Computed values

CaLaAgSe3 (space group P21/m); MACE-MPA-0 (machine-learned potential); formation energy from the elements: -1.51 eV per atom